Simulation summary

The N_{O}-Ti_{Zr} associate in monoclinic ZrO2 (P21/c, no. 14) was studied in HSE06 hybrid DFT (remark: N_O–Ti_Zr(+7) may not be converged; shallow levels aren't counted), where its highest thermodynamically stable charge state equals 7 e. The Al_{In}-Si_{In} associate in bixbyite In2O3 was studied in HSE06 hybrid DFT (remark: the host may rearrange around Al_In–Si_In(+3); shallow levels aren't counted), where its highest thermodynamically stable charge state equals 3 e.